At the PET-MAD-S 1.6 (machine-learned potential) level, Sb4SeSTe4 (Pm, no. 6) shows a polycrystalline shear wave velocity of 1.443 km/s and a ΘD (elastic) of 149.8 K.
At the PET-OMat-S (machine-learned potential) level, N substituting for S in Hf2SSeTe2 (P3m1) (1 in 4) (remark: doubtful: it includes the strain energy of another functional's geometry) shows a substitution energy of 0.48 eV.
According to PBE+D3(BJ), a 2D slab of 4Hb-tantalum diselenide (P63/mmc, no. 194) (2L) has a mean nearest-neighbour distance of 2.596 angstrom, a distance between the outermost atomic planes of 9.486 angstrom and an average interlayer spacing of 6.133 angstrom.
According to LDA, Ag3ClF2 (I4/mmm, no. 139) (remark: doubtful: it includes the strain energy of another functional's geometry) has an alloy formation enthalpy from the Fm-3m parent compounds AgF and AgCl of -2.886 meV atom⁻¹.
Measurements on InP (F-43m) find an ionisation energy of 5.75 eV. At the HSE06 level, the wurtzite indium phosphide (10-10) surface (P63mc, no. 186) (d_slab = 3.6 Å) shows an ionisation energy of 5.67 eV.
According to PBE, a neutral O interstitial in rutile GeO2 (P42/mnm) (48-atom cell, Ge-rich) (remark: doubtful: it includes the strain energy of another functional's geometry) has a formation enthalpy of 6.90 eV.
According to PBE, Ta3Ge5Si (C2, no. 5) has a smallest interatomic separation of 2.625 angstrom.
According to HSE06, PZT 50/50 (P4mm, no. 99) has a calculated widest DOS gap near the Fermi level EF of 3.496 eV and a calculated occupied-unoccupied gap of 3.496 eV.
At the mBJ level, the point defect As_Se in cubic sodium selenoantimonate (1 in every 16 substituted) shows a calculated widest DOS gap near the Fermi level EF of 0.686 eV and a calculated occupied-unoccupied gap of 0.000 eV.
According to PBEsol, the InGa2As3 (110) surface (Cmc21, no. 36) (d_slab = 8.0 Å) has a calculated Eg (direct) of 1.296 eV.
At the PBE level, a neutral N vacancy in willemite-II Si3N4 (I-43d) (28-atom cell) shows a net spin magnetization integrated over the cell of 1 μB and a highest spin moment of any atom of 0.100 μB.
According to PBE, ZnCdO2 (P-4m2) has a Hill shear modulus of 26.28 GPa, a VRH Young's modulus of 73.00 GPa, an alloy formation enthalpy from the F-43m parent compounds CdO and ZnO of 22.76 meV atom⁻¹, an isotropic Poisson ratio (VRH) of 0.389, a longitudinal wave velocity of the polycrystalline aggregate of 4.901 km/s and a polycrystalline shear wave velocity of 2.091 km/s.